First-principles data

r2SCAN+rVV10//rev-vdW-DF2 predicts that the loss of one O atom from adsorbed COOH to the Rh(211) surface, leaving COH* and O* (remark: the same calculation in rev-vdW-DF2 missed its lab check; the slab's lower magnetic state isn't used) has a forward barrier E_a,fwd, referenced to the adsorbed reactant of 1.32 eV.
PBEsol ΔSCF on r2SCAN+rVV10 geometries predicts that a C atom (bonded to 2 H, O and C) of intact adsorbed EtOH on bare Ir(111) surface (areal coverage of 0.98 per square nanometer) has a C 1s binding energy (referenced to the Fermi level, calibrated to one measured line) of 285.90 eV.
transition-state theory on r2SCAN+rVV10 predicts that one HCl molecule in vitreous SiO₂ (remark: not checked against measurements; a learned potential made the glass; may hold only below about 10^5 Pa; uncertain by an order of magnitude or more; a real film may be far more permeable) has a lg P at 25 °C (permeability P in mol/(m·s·Pa), dilute permeant, median over 5 cells) of -36.7.
r²SCAN gives an O atom (bonded to 2 Ga and 1 Zn; 2.90 Å from the defect) at an O vacancy (charge 0; the missing O was bonded to 2 In and 1 Ga; nearest metals In at 1.0 Å, In at 2.2 Å, Ga at 2.9 Å, Ga at 3.4 Å and Zn at 3.7 Å) in a-InGaZnO₄ (cooling rate 270 K/ps) (remark: such values missed their lab check; a learned potential made the glass; the structure isn't a minimum in HSE06) a ¹⁷O quadrupole coupling C_Q (eQV_zz/h) of 3.92 MHz and an asymmetry η_Q of the quadrupole coupling tensor of 0.69.
rev-vdW-DF2 predicts that the formation of NbBr₅(g) from 1/2 Nb₂Br₁₀(s) (molecular crystal in the P1̄ structure, primitive cell of 1 formula unit) (remark: this method missed its lab check on differences between like compounds) has a ZPE correction to the sublimation energy of -1.6 kJ mol⁻¹.
RPBE//r2SCAN+rVV10 predicts that a full inhibitor layer of benzenethiol (bound by PhSH → C6H5S* + ½ H2) on clean TiN (100) facet (1.78 nm² slab cell, inhibitor loading 2.8 molecules/nm²) (remark: r2SCAN+rVV10 missed its lab check on layers' densities and losses) has an average ΔE of reaction per molecule of -0.24 eV and a reaction energy for re-adsorption of the most weakly bound molecule of -0.13 eV.
r2SCAN-D4//ωB97X-D3(BJ) gives the gas-phase silylation Sc(MeCp)3 + SiH4 → Sc(MeCp)2(SiH3) + MeCpH (MeCpH: 1-methylcyclopentadiene) (remark: not checked against measurements; the saddle lies below the separated products) a ΔH‡(298 K) relative to separated reactants on the singlet surface of 68.8 kJ mol⁻¹.
r²SCAN gives a Zn atom (neighbours O at 1.86, 1.93 and 2.12 Å; nearest metal In at 2.89 Å; 1.92 Å from the defect) at an O vacancy (charge +1; the missing O was bonded to 2 In and 2 Zn; nearest metals Zn at 1.9 Å, In at 2.0 Å, In at 2.1 Å, Zn at 2.3 Å and Zn at 3.1 Å) in amorphous indium zinc oxide with an atomic In:Zn ratio of 1:1 (remark: a learned potential made the glass; it may ionize in a larger cell; this form is never the stable one in HSE06) a s-orbital spin population in the atom's PAW sphere of 0.025 electrons, an on-site p spin magnetisation within the PAW radius of 0.032 electrons and a d-orbital spin population in the atom's PAW sphere of 0.012 electrons.
transition-state theory on PBEsol with r2SCAN+rVV10's prefactor gives a single Cu adatom on Mo(110) with 0.25 ML Al substituted into the top layer (remark: not checked against measurements; the added element's arrangement is assumed) a Γ_hop per path in the easiest direction at 25 °C of 51000 s⁻¹, a Γ_hop per path in the easiest direction at 100 °C of 1.5e+06 s⁻¹, a Γ_hop per path in the easiest direction at 250 °C of 7.4e+07 s⁻¹ and a Γ_hop per path in the easiest direction at 400 °C of 6.4e+08 s⁻¹.
one-shot HSE06 on r2SCAN+rVV10 orbitals and geometries predicts that a free-standing (110) film of 8 cation layers cut from monoclinic (P21/c) ZrO2 (with 3 HCl taken up on each face per 39 Å² cell) (remark: not checked against measurements; sensitive to the arrangement of H; the k-mesh can miss a band edge) has an ionisation potential averaged over the two faces of 8.83 eV, an electron affinity referenced to the mean vacuum level of the two surfaces of 4.04 eV and a calculated E_gap (counting any surface states) of 4.78 eV.
vdW-DF2 gives thiophene adsorbed on W(110), with half a layer of O in threefold hollows (2×1) (coverage 0.88 per nm², intact) (remark: not checked against measurements) an adsorption energy (negative if bound) of -0.54 eV.
ωB97M-V//ωB97X-D3(BJ) predicts that the gas-phase dissociative electron attachment e⁻ + AlMe(OiPr) → AlMe + OiPr⁻ (remark: not checked against measurements) has a thermochemical onset at 0 K of 1.54 eV.
r2SCAN+rVV10 gives gallium and tantalum co-doped ZrO₂, antipolar orthorhombic phase (Pbca), at 6.25% and 6.25% of cation sites, respectively (zero stress, one Zr₂₈Ga₂Ta₂O₆₄ special quasirandom structure (SQS)) (remark: not checked against measurements) an energy above the polar orthorhombic phase (Pca2_1) of 3.2 meV per formula unit.
harmonic transition-state theory on optB88-vdW//rev-vdW-DF2 predicts that the reaction H2O* → OH* + H* on Si-terminated tetragonal MoSi2(112) precovered with 7.3 O per nm² (1.24 nm² cell) (remark: the same calculation in rev-vdW-DF2 missed its lab check on clean surfaces' barriers; the layer has a lower arrangement that the search missed; the barrier may be too high, as the path starts above the reactants' lowest state; the surface itself rearranges; counts from the reactant's rearranged layer; the top may be too high, as its layer is in a higher form than the reactant's; may include a further rebuilding of the surface; any barrier to entering the layer is left out) has a log10 of the reactive sticking probability at 300 °C, assuming no blocking by the layer of -2.1.
harmonic transition-state theory on RPBE//rev-vdW-DF2 gives CH₃NH₂* → CH₂NH₂* + H* on the Al-terminated Al₃Ta(110) surface a log10 of the rate constant of the forward reaction in s⁻¹ at 200 °C of -4.5, a log10 of the rate constant of the forward reaction in s⁻¹ at 300 °C of -1.6, a log10 of the rate constant of the forward reaction in s⁻¹ at 400 °C of 0.5 and a log10 of the reactive sticking probability at 300 °C of -13.4.
ωB97M-V//ωB97X-D3(BJ) predicts that the ligand-exchange pathway from TaCl₅ + Si₂H₆ to TaHCl₄ + SiH₃SiH₂Cl in the gas phase (remark: not checked against measurements) has a ΔH‡(298 K) relative to separated reactants on the singlet surface of 72.2 kJ mol⁻¹.
RPBE//r2SCAN+rVV10 gives the reaction O-H* + MoF6 → O-MoF5* + HF (first ligand exchange) on hydroxylated monoclinic HfO2(-111), with 2.3 terminal OH and 2.3 bridging OH per nm² (1.31 nm² cell) (remark: not checked against measurements; other bonds change too) an adsorption energy of the reactant before it reacts (negative values mean binding) of -0.24 eV, an E_rxn (separated products vs. separated reactants) of -1.20 eV and an energy of the adsorbed products relative to the separated reactants, before desorption of -0.52 eV.
GGA-PBEsol gives Cu₃Pt₉B₅ (No. 189) (r²SCAN geometry) an average carrier speed at the Fermi level of 4.61 ×10⁵ m/s.
transition-state theory on r2SCAN+rVV10 (no better than guessing on published processes) gives the initial uptake of tetrakis(dimethylamido)molybdenum after the inhibitor (dimethylamino)trimethylsilane (100 Pa; a full layer wherever it stays) on bare Mo(110) versus amorphous SiO2 with 4.1 OH per nm² (precursor at 10 Pa) (remark: this method missed its lab check on sticking probabilities; first steps on ideal surfaces, not a film's selectivity; one patch of a glass that a learned potential made; the slab has a lower form; this approach missed its lab check on selectivity; uptake on Mo(110) may be too high; uptake on SiO2 is rough) a base-10 logarithm of the uptake rate on Mo(110) relative to SiO₂ at 150 °C of 16.1 and a base-10 logarithm of the uptake rate on Mo(110) relative to SiO₂ at 250 °C of 13.0.
HISS gives a single water molecule incorporated molecularly or as two hydroxyl groups in amorphous indium gallium zinc oxide (In:Ga:Zn = 4:2:3) (at a site beside a void where it rests at charge 0 as two hydroxyls, with O bonded to In at 2.19 Å, In at 2.19 Å, Ga at 2.29 Å, and O bonded to In at 2.13 Å, In at 2.16 Å) (remark: a learned potential made the glass; not checked against measurements, and a related check on crystals missed; one site in one model) an energy change on splitting the molecule into two hydroxyl groups of -0.26 eV.
r2SCAN with HSE06 band edges gives a Li atom occupying a C lattice site in 3C-silicon carbide (No. 216) (remark: a further charge may be stable) a q_max (stable charge states) of 3 e and a lowest stable charge state of 0.00 e.
rev-vdW-DF2 predicts that an adatom of Au on the Se face on free-standing monolayer WSSe (Janus 2H) (remark: its spin or shape changed in this method; not checked against measurements) has an E_f(q = 0), μ_Au = μ(fcc Au) of 2.53 eV.
HSE06 on r2SCAN geometries predicts that an O atom (of a hydroxyl; neighbours Zn at 1.92 Å (which has 5 O), In at 2.26 Å (5 O); H at 0.974 Å; 0.97 Å from the defect) at interstitial H (charge -1; as a hydroxyl; nearest metals Zn at 2.5 Å, In at 2.8 Å, In at 2.8 Å, Ga at 3.0 Å and Ga at 3.1 Å) in amorphous In-Ga-Zn oxide (In:Ga:Zn = 4:1:1) (remark: such values missed their lab check; a learned potential made the glass; it may ionize in a larger cell; metals trap two of the electrons, and in HSE06 such forms are almost never as stable as charge +1) has a ¹⁷O quadrupole coupling C_Q (eQV_zz/h) of -6.05 MHz and an asymmetry η_Q of the quadrupole coupling tensor of 0.53.
RPBE//rev-vdW-DF2 predicts that AlHCl₂* ⟶ AlHCl* + Cl* at the Al-terminated (110) facet of γ-phase TiAl (remark: this method puts whole depositions too far uphill) has an energy change of the surface reaction, each species adsorbed on its own of 0.26 eV.
r²SCAN predicts that C on Al's site in α-Al2O3 (R-3c) (charge +1, atom: Al with 6 O at 1.79 to 2.26 Å, 3.1 Å from the defect) has a ground-state partial charge on aluminum from Bader analysis of 2.50 e and a Bader charge difference Δq of Al (defective minus pristine crystal) of -0.01 e.
r²SCAN gives fcc Al(111) with one adsorbed Al atom per cell (surface cell area 111 Å²) (remark: not checked against measurements) a share of surface-reflected electrons that conserve k∥ of 0.80 and an interband reflection probability of electrons of 0.04.
transition-state theory on HSE06-D3(BJ)//r2SCAN+rVV10 gives the reaction SiH3CH3(g) → SiH2CH3* + H* (dissociative adsorption) at the two atoms of one dimer (bare Si and bare Si) on clean Si(001)-2x1, one subsurface Sb just under the site (surface supercell of 2.36 nm²) (remark: r2SCAN+rVV10 missed its lab check on barriers; its electronic state is in doubt) a base-10 logarithm of the rate constant (s⁻¹) at 800 °C, with the adsorbed state as the initial state of 10.5 and a base-10 logarithm of the rate constant (s⁻¹) at 1000 °C, with the adsorbed state as the initial state of 10.8.
GGA-PBEsol predicts that BiBa₂ (No. 139) (r²SCAN geometry) (remark: without dispersion, so weakly bound layers or chains may lie too far apart) has an areal ballistic conductance for transport normal to the (001) plane of 0.0564 ×10¹⁵ S/m², an areal ballistic conductance for transport normal to the (100) plane of 0.179 ×10¹⁵ S/m², an areal ballistic conductance for transport normal to the (110) plane of 0.166 ×10¹⁵ S/m², an areal ballistic conductance for transport normal to the (101) plane of 0.173 ×10¹⁵ S/m² and an areal ballistic conductance for transport normal to the (111) plane of 0.164 ×10¹⁵ S/m².
r2SCAN with HSE06 band edges predicts that an As atom occupying an O lattice site in YAG (YAG) (No. 230) (under the most favourable growth conditions for the dopant, Δμ_As = 0 eV and Δμ_O = -4.3 eV relative to the elemental phases) (remark: an unsure finite-size correction; not checked against measurements) has a formation energy E_f of the defect with charge +5 for a Fermi level at the top of the valence band of -8.23 eV, a formation energy E_f of the defect with charge +4 for a Fermi level at the top of the valence band of -6.11 eV and a formation energy E_f of the defect with charge +3 for a Fermi level at the top of the valence band of -3.77 eV.
transition-state theory on rev-vdW-DF2//r2SCAN+rVV10 gives the reaction Cl* + H* → HCl(g) (recombinative desorption) at the two atoms of one dimer (Ge-Cl and Ge-H) on otherwise clean Si0.75Ge0.25(001)-2×1, strained to the lattice of Si (−1.0%) (2.36 nm² cell) (remark: r2SCAN+rVV10 missed its lab check on barriers; one random arrangement of the alloy; the products lie above the transition state) a log10[k(400 °C)/s⁻¹] of 2.9, a log10[k(600 °C)/s⁻¹] of 5.3, a log10[k(800 °C)/s⁻¹] of 6.8 and a log10[k(1000 °C)/s⁻¹] of 7.8.
DFT-LDA predicts that w-AlN:Y with Y at 41.7% of cation sites (stress-free, single Al₂₈Y₂₀N₄₈ special quasirandom structure, collective polarization reversal through the hexagonal-BN-like intermediate) (remark: not checked against measurements) has a ferroelectric switching energy barrier of 125.2 meV per formula unit and an end-point energy difference of the switching path (final minus initial) at fixed dopant arrangement of -9.8 meV per formula unit.
r2SCAN+rVV10 gives Hf-substituted perovskite SrTiO₃ (1 Hf on Ti sites per 4 formula units) (film orientation: (110), biaxial strain: -2%, SG: P1) (remark: not checked against measurements; for one orientation of the dopants) an O weight at the valence band maximum (VBM) of 0.96, a Ti weight at the conduction band minimum (CBM) of 0.90 and an O weight at the conduction band minimum (CBM) of 0.07.